Task: estimate the r2SCAN result for CrB-type strontium monosilicide.
Answer: density of states within about 0.4 eV of the Fermi level 0.358 states/eV per atom, shear modulus (Hill average) 34.04 GPa, Young's modulus (Hill average) 82.31 GPa, highest zone-centre vibration of the computed cell 342.6 cm⁻¹, Poisson's ratio (Hill average) 0.209 and longitudinal speed of sound in a polycrystal 5.163 km/s

Q: What does SCAN give for Ru$_4$CuPtAl$_6$ [No. 12]?
A: The density of states within about 0.4 eV of the Fermi level is 0.187 states/eV per atom.

Q: What does optB86b-vdW give for FeGe [Pm-3m] (remark: doubtful)?
A: The density of states within about 0.4 eV of the Fermi level is 0.615 states/eV per atom.

Q: What does HSE06 give for Rb$_2$KPdCl$_4$F$_2$ [No. 12]?
A: The density of states within about 0.4 eV of the Fermi level is 0.273 states/eV per atom.

Task: estimate the LDA result for MgScCu$_4$ [No. 216].
Answer: density of states within about 0.4 eV of the Fermi level 0.513 states/eV per atom

Task: estimate the rev-vdW-DF2 result for Hf$_8$In [No. 139].
Answer: density of states within about 0.4 eV of the Fermi level 0.969 states/eV per atom

Task: estimate the optPBE-vdW result for BaMgAu$_2$Zn [No. 22].
Answer: density of states within about 0.4 eV of the Fermi level 0.451 states/eV per atom

Task: estimate the MS-PBEl result for Ba$_4$AgAu$_3$Sb$_4$ [No. 5].
Answer: density of states within about 0.4 eV of the Fermi level 0.216 states/eV per atom

Q: What does LDA (VWN) give for Sr$_2$Sc$_2$InGa [No. 74]?
A: The density of states within about 0.4 eV of the Fermi level is 0.774 states/eV per atom.

Task: estimate the WC result for Ir$_6$SiGe [No. 121].
Answer: density of states within about 0.4 eV of the Fermi level 0.616 states/eV per atom

Q: What does r2SCAN give for rocksalt chromium(III) nitride?
A: The density of states within about 0.4 eV of the Fermi level is 0.483 states/eV per atom, the spin polarisation near the Fermi level is 84.15 % and the highest zone-centre vibration of the computed cell is 494.9 cm⁻¹.

Task: estimate the r²SCAN+rVV10 result for TaSiTe [P4/nmm].
Answer: density of states within about 0.4 eV of the Fermi level 0.412 states/eV per atom